DFT results

AlN, Ca-B pair (Ca_Al–B_Al), charge +1, spin 1, about C1 symmetry, nucleus: Ca with 5 N at 2.18 to 2.92 Å, part of the defect, 2.92 Å from the atom with the most spin by HSE06 (remark: the isotropic part lacks core polarization) -> ⁴³Ca Fermi-contact hyperfine constant -8.86 MHz, anisotropic ⁴³Ca hyperfine constant b (A∥ = a + 2b) -3.36 MHz
monoclinic HfO2 (P21/c), Ca on Hf's site next to F on O's site, charge 0, spin 1/2, on the O site with 3 Hf at a mean 2.08 Å, about C1 symmetry, nucleus: Ca with 1 F at 2.23 Å and 6 O at 2.25 to 2.38 Å, part of the defect, 2.35 Å from the atom with the most spin by DD-PBE0 on HSE06 geometries (remark: this charge is never the stable one; the isotropic part lacks core polarization) -> ⁴³Ca Fermi-contact hyperfine constant -10.6 MHz, anisotropic ⁴³Ca hyperfine constant b (A∥ = a + 2b) -2.57 MHz